TcO3 in No. 129 by r2SCAN → E_form -1.45 eV per atom
Li2GeI4 in No. 42 by r2SCAN → E_form -0.89 eV per atom
YInS2 in No. 166 by optB86b-vdW → E_form -1.52 eV per atom
LuCu2Se2I in No. 166 by HSE06 → E_form -0.96 eV per atom
RbI3 in C2/m by rev-vdW-DF2 → E_form -0.75 eV per atom; vs observed: RbI3 (Pnma): formation enthalpy -82.8 kcal/mol (298 K)
NaCl-type LaTe by r2SCAN → E_form -1.84 eV per atom; vs observed: formation enthalpy -279.2 kJ/mol (298 K, Knudsen effusion mass spectrometry)
BaBiH in I4/mmm by r2SCAN+rVV10 → E_form -0.66 eV per atom
BS in No. 84 by r2SCAN+rVV10 → E_form -0.42 eV per atom
Li2PdF4 in No. 12 by r2SCAN → E_form -2.39 eV per atom
Pt2AuBi2Te2 in No. 160 by LDA → E_form -0.24 eV per atom
Ba5As4 in No. 64 by r2SCAN+rVV10 → E_form -1.38 eV per atom
SrPt3As in No. 99 by r2SCAN → E_form -0.79 eV per atom
Pb2ThSi2O8 in C2/m by r2SCAN+rVV10 → E_form -2.80 eV per atom
tetragonal BiOBr in No. 129 by HSE06 → E_form -1.11 eV per atom; vs observed: formation enthalpy -297 kJ/mol
Th2SnPo in Fd-3m by r2SCAN → E_form -0.77 eV per atom
NaI in No. 194 by r2SCAN+rVV10 → E_form -1.40 eV per atom; vs observed: NaI (cubic, Fm-3m): formation enthalpy -290 kJ/mol (298 K)
NaIrB in No. 129 by r2SCAN → E_form -0.27 eV per atom
NaZn4P3 in No. 123 by r2SCAN+rVV10 → E_form -0.30 eV per atom
Sb2SiO5 in No. 15 by PBEsol → E_form -1.88 eV per atom
LuNiGa5 in No. 123 by r2SCAN → E_form -0.46 eV per atom
SbAsO3 in No. 7 by HSE06+D3 → E_form -1.23 eV per atom
ScCo2B2C in No. 139 by r2SCAN → E_form -0.42 eV per atom
Mo2CoB2 in Immm by r2SCAN → E_form -0.46 eV per atom
CaIn2P2 in No. 166 by r2SCAN → E_form -0.78 eV per atom